DFT results

compound & space group & case & theory & remark & result \\
\hline
BaMn$_2$Sn$_2$ & I4/mmm & neutral interstitial helium atom, supercell size: 25 atoms, reference: pure elements & r2SCAN & - & defect formation energy 1.41 eV \\
Sr$_4$Sb$_2$O(100) surface & I4mm & 7.4 Å thick & PBEsol & - & surface energy 0.81 J/m2 \\
Co2FeSi & Fm-3m & Sb substituting for Si, 1 in 8 & optPBE-vdW & - & density of states within about 0.4 eV of the Fermi level 1.149 states/eV per atom; net spin moment of the cell 42.53 μB; largest spin moment on one atom 2.748 μB \\
Ca$_2$Pd$_4$InSn & - & slab cut parallel to the (10$\bar{1}$0) plane, thickness ~8 Å, Mg replacing the outermost Ca atoms & r2SCAN & - & work function 3.92 eV \\
Ag$_2$O$_3$ & Fdd2 & palladium dopant on a silver site, 1-in-12 replacement & r2SCAN+rVV10 & doubtful: it includes the strain energy of another functional's geometry & substitution energy -0.62 eV \\
CaCl2 & - & (101) film, about 14 Å thick & PBEsol & - & lattice constant a 6.344 Å; lattice constant b 7.573 Å; mean distance to the nearest neighbour 2.671 Å; height between the outermost atoms 12.39 Å \\
Cr$_3$Fe$_2$Al$_6$ & Immm & - & mBEEF & - & density of states within about 0.4 eV of the Fermi level 0.376 states/eV per atom; spin polarisation near the Fermi level -9.95 %; largest spin moment on one atom 3.498 μB \\
Ti$_8$CoNi$_3$ & C2/m & - & r2SCAN & - & lattice constant a 8.452 Å; lattice constant b 8.447 Å; lattice constant c 5.266 Å; β of the conventional cell 113.7 ° \\
ε1-Cu$_3$Ge(001) surface & - & 4.5 Å thick & r2SCAN & doubtful & density of states within about 0.2 eV of the Fermi level 0.315 states/eV per atom \\
InAl3P2Sb2 & Cmm2 & - & HSE06 & - & computed widest gap near the Fermi level 1.124 eV; computed gap between filled and empty levels 1.124 eV \\
Rh3Ni4 & I4/mmm & (101) surface, 7.8 Å film & PBEsol & - & surface energy 2.63 J/m2 \\
MnRuCoSn & F-43m & - & PBEsol & - & lowest optical phonon at the zone centre (negative if imaginary) 190.0 cm⁻¹ \\
C14 Laves phase TiCr$_2$ & - & palladium dopant on a chromium site (6-fold site), 1-in-24 replacement & r2SCAN & - & substitution energy -0.36 eV \\
W$_2$O$_3$I$_4$ & C2/m & 2D sheet, thickness 1 layer & SCAN+rVV10 & - & work function 4.87 eV \\
InB$_4$N$_4$P & R3m & - & MACE-MPA-0 (machine-learned potential) & doubtful: it relaxed to a cell whose proportions differ from the given one's by over 8% & elastic constant C44 71.99 GPa; Poisson's ratio (Hill average) 0.309 \\
Ru$_3$Rh$_4$Co$_7$ & P3m1 & copper dopant on a rhodium site (site 4 of 4), doped with 8.33% copper & PBEsol & - & density of states within about 0.4 eV of the Fermi level 1.145 states/eV per atom; spin polarisation near the Fermi level -11.75 %; net spin moment of the cell 33.24 μB; largest spin moment on one atom 1.751 μB \\
Rh2Co & P-3m1 & (10-10) surface, 4.6 Å film & PBEsol & - & work function 4.98 eV \\
Si$_2$CGe & Pmm2 & - & LDA & - & density of states within about 0.4 eV of the Fermi level 0.117 states/eV per atom \\
AlSnO3 & P-31m & (11-20) surface, 5.0 Å film & HISS & - & computed band gap 4.59 eV \\
CuSbS(010) surface & Pnma & 5.9 Å thick & r2SCAN & - & mean distance to the nearest neighbour 2.269 Å; distance between the film's outermost nuclei 4.225 Å; shortest distance between two atoms 2.150 Å \\
CeSn(10$\bar{1}$0) surface & P6$_3$/mmc & 11.3 Å thick & r2SCAN & doubtful & density of states within about 0.2 eV of the Fermi level 4.956 states/eV per atom \\
TiCuAl$_2$ & P4/mmm & - & r2SCAN & - & volume 14.4 Å³/atom \\
NbRu$_2$NiAl$_2$ & Amm2 & - & LDA & - & density of states within about 0.4 eV of the Fermi level 0.553 states/eV per atom \\
LiCu$_3$MnSe$_4$ & P$\bar{4}$3m & chromium dopant on a manganese site, 1-in-4 replacement & r2SCAN & - & substitution energy 0.17 eV \\